Computed values

AlGaAcH [P3m1, No. 156] by DFT (r2SCAN) → formation energy -0.6 eV per atom
Cr₃Sc₂O₁₂ [Ia3̄d, No. 230] by DFT (r2SCAN) → formation energy -2.4 eV per atom
Cu₂AcSi₂ [I4/mmm, No. 139] by r2SCAN+rVV10 → formation energy -0.5 eV per atom
CuAc₂ [R3̄m, No. 166] by DFT (r2SCAN) → formation energy -0.1 eV per atom
Zn₄SbPI₂ [I4̄, No. 82] by r2SCAN+rVV10 → formation energy -0.3 eV per atom
Na2InSn [Pmmm] by r2SCAN+rVV10 → formation energy -0.2 eV per atom
PbSbF5 [Imm2] by r2SCAN+rVV10 → formation energy -2.4 eV per atom
SnCsI₃ [Cmmm, No. 65] by DFT (r2SCAN) → formation energy -1.0 eV per atom
TiFe₂Si [P4/mmm, No. 123] by DFT (r2SCAN) → formation energy -0.4 eV per atom
AuAgI₂Cl₂ [C2/c, No. 15] by r2SCAN+D4 → formation energy -0.4 eV per atom
NbPtGe [Pnma] by DFT-PBEsol → formation energy -0.6 eV per atom
BeIrNiB [P3m1, No. 156] by DFT (r2SCAN) → formation energy -0.3 eV per atom
ScSr₂AsO₆ [Fm3̄m, No. 225] by DFT (r2SCAN) → formation energy -2.9 eV per atom
SnMgSb₂ [P4̄m2, No. 115] by DFT (r2SCAN) → formation energy -0.2 eV per atom
K₂CaC₂O₆ [P3̄m1, No. 164] by DFT (r2SCAN) → formation energy -2.1 eV per atom
KLuF4 [Cmcm] by r2SCAN+rVV10 → formation energy -3.9 eV per atom